Calculated properties

Crystal & Space group & System & Theory & Remark & Substitution energy E$_{sub}$ [eV] \\
\hline
Zn2SiO4 & I-42d & Nb substituting for Si, 1 in 4 & PBEsol & - & 2.31 \\
monoclinic Pb$_{3}$Sn$_{2}$HgTe$_{6}$ & Pm, #6 & Al on the Pb site ($\mathrm{Al_{Pb}}$) (site 2 of 3), 1/6 substitution & PBEsol & - & 0.21 \\
trigonal YCuIn & P31m, #157 & Fe on the Cu site ($\mathrm{Fe_{Cu}}$) (next to 3 In and 6 Y), 1/9 substitution & r2SCAN+rVV10 & - & 1.14 \\
RuPt2NiAl4 & I4/mmm & Au substituting for Ni, 1 in 4 & HSE06 & - & 0.97 \\
rhombohedral CsK$_{2}$Au$_{3}$Sb$_{2}$ & R-3m, #166 & Ba on the Cs site ($\mathrm{Ba_{Cs}}$), 1/4 substitution & PBEsol+D3(BJ) & doubtful: it includes the strain energy of another functional's geometry & -0.53 \\
Re3As7 & Im-3m & Sn substituting for As (next to 1 As and 3 Re), 1 in 28 & r2SCAN & - & -0.20 \\
TiTaC2 & I41/amd & Si substituting for C, 1 in 16 & HSE06 & doubtful: it includes the strain energy of another functional's geometry & 4.01 \\
Zr3PdCu2Al3 & P-62m & Ag substituting for Cu, 1 in 12 & PBEsol & - & 0.53 \\
orthorhombic KMgTlSiTe$_{4}$ & I222, #23 & Se on the Te site ($\mathrm{Se_{Te}}$), 1/16 substitution & r2SCAN & - & -0.55 \\
hexagonal Sc$_{5}$Ge$_{3}$ & P6$_{3}$/mcm, #193 & Zr on the Sc site ($\mathrm{Zr_{Sc}}$) (8-fold site), 1/20 substitution & PBEsol & - & 0.20 \\
HfSn$_{4}$SSe$_{9}$ & - & As on the Se site ($\mathrm{As_{Se}}$) (site 2 of 9) in a sheet, 1/18 substitution & PBEsol & - & 1.96 \\
L12 AuCu$_{3}$ & Pm-3m, #221 & Ta on the Cu site ($\mathrm{Ta_{Cu}}$), 1/24 substitution & PET-OMAD-S (machine-learned potential) & - & 0.63 \\
NiAs-type NbS & - & Cl on the S site ($\mathrm{Cl_{S}}$), 1/18 substitution & r2SCAN & - & 1.71 \\
CrSeBr & - & Sb on the Se site ($\mathrm{Sb_{Se}}$) in a sheet, 1/12 substitution & PET-OMat-S (machine-learned potential) & - & 1.88 \\
tetragonal YNbO4 & I41/a & In substituting for Y, 1 in 8 & r2SCAN & - & 6.25 \\
cubic CuBC$_{4}$N$_{4}$ & P-43m, #215 & Cl on the Cu site ($\mathrm{Cl_{Cu}}$), 1/4 substitution & r2SCAN+SOC & - & 3.34 \\
monoclinic Au$_{8}$Cu$_{4}$Bi & C2/m, #12 & Ag on the Au site ($\mathrm{Ag_{Au}}$) (14-fold site), 1/16 substitution & PET-OMat-S (machine-learned potential) & - & -0.03 \\
trigonal Bi$_{2}$Sb$_{4}$Se$_{3}$Te$_{6}$ & P3m1, #156 & Ti on the Bi site ($\mathrm{Ti_{Bi}}$) (next to 6 Te), 1/6 substitution & r2SCAN+D3(BJ) & doubtful & -1.20 \\
orthorhombic ordered GaAs$_{0.5}$Sb$_{0.5}$ & Pmn2$_{1}$, #31 & Al on the Ga site ($\mathrm{Al_{Ga}}$) (site 3 of 4), 1/16 substitution & HSE06 & - & -0.17 \\
tetragonal ordered MgIn$_{4.5}$Ga$_{0.5}$ & P4/mmm, #123 & Sn on the Mg site ($\mathrm{Sn_{Mg}}$), 1/4 substitution & PBEsol & - & 0.28 \\
cubic Sr$_{3}$MgP & Pm-3m, #221 & As on the P site ($\mathrm{As_{P}}$), 1/8 substitution & HSE06 & - & 0.01 \\
Cd2Hg3ZnS6 & P3m1 & Cl substituting for S (site 5 of 6), 1 in 24 & HSE06 & doubtful: it includes the strain energy of another functional's geometry & 0.30 \\
triclinic ordered Hf$_{0.5}$Zr$_{0.5}$NbN$_{2}$ & P-1, #2 & O on the N site ($\mathrm{O_{N}}$) (next to 1 Hf, 3 Nb and 2 Zr), 1/16 substitution & r2SCAN & - & -1.33 \\
rhombohedral MgTi$_{2}$C & R3m, #160 & N on the C site ($\mathrm{N_{C}}$), 1/7 substitution & LDA & doubtful: it includes the strain energy of another functional's geometry & -2.86 \\